Computed values

When tetragonal SnPb5Si2 [I-4] is calculated with rev-vdW-DF2, the ΔEf is 0.36 eV per atom. We ran DFT-LDA on monoclinic AgIn2Sb [Cm] (remark: doubtful: it includes the strain energy of another functional's geometry) and found that its ΔEf is 0.08 eV per atom. We ran vdW-DF-cx on tetragonal WMoRh2 [I4/mmm] and found that its ΔEf is -0.19 eV per atom. We ran HSE06 hybrid DFT on tetragonal Pd2Au [I4/mmm] and found that its ΔEf is -0.07 eV per atom. When FeNi7 [Fm-3m] is calculated with RPA@PBEsol (remark: doubtful: it includes the strain energy of another functional's geometry), the ΔEf is -0.05 eV per atom. We ran r2SCAN meta-GGA on trigonal MgCdZn4Te6 [P3m1] and found that its ΔEf is -0.62 eV per atom. When trigonal Ti2SSeTe2 [P3m1] is calculated with DFT-LDA, the ΔEf is -0.86 eV per atom. When hexagonal RbZnAs [P-6m2] is calculated with DFT-LDA, the ΔEf is -0.42 eV per atom. We ran DFT-LDA on tetragonal HfMoN [P4/nmm] and found that its ΔEf is -1.46 eV per atom. We ran r2SCAN meta-GGA on triclinic Zn2Cd2SeS3 [P1] and found that its ΔEf is -0.79 eV per atom. We ran HSE06 hybrid DFT on rhombohedral Sc3C [R-3m] (remark: doubtful: it includes the strain energy of another functional's geometry) and found that its ΔEf is -0.36 eV per atom. When monoclinic Cd2PCl2 [C2/m] is calculated with r2SCAN meta-GGA, the ΔEf is -0.88 eV per atom.